{"formula": "Rh", "sg": "Fm-3m", "case": "interstitial S, under 1 bar of S2, if no compound forms", "xc": "PBEsol on rescaled r²SCAN geometries", "remark": "not checked against measurements", "log10 of the sulfur solubility (atoms per host atom) at 100 °C": -22.1, "log10 of the sulfur solubility (atoms per host atom) at 400 °C": -14.6, "log10 of the sulfur solubility (atoms per host atom) at 800 °C": -11.1}